Computed values

At the HSE06 level, Na at the Zr position in ferroelectric orthorhombic ZrO2 shows a magnitude of the Na displacement from its lattice site for defect charge +1 of 0.24 Å.